Computed values

* InGaZnO4 (amorphous, low density, 5.24 g/cm³), O atom (bonded to 3 In; to 4 In without the defect; 3.60 Å from the defect) at an O vacancy holding one H (charge -1; as H on metal; the missing O was bonded to 2 In and 1 Zn; nearest metals In at 1.6 Å, In at 1.8 Å, Zn at 2.2 Å, Zn at 2.6 Å and In at 3.4 Å): DFT-r2SCAN (remark: such values missed their lab check; a learned potential made the glass; metals trap two of the electrons, and in HSE06 such forms are almost never as stable as charge +1) ¹⁷O quadrupole coupling C_Q (eQV_zz/h) 4.84 MHz, η (EFG) 0.44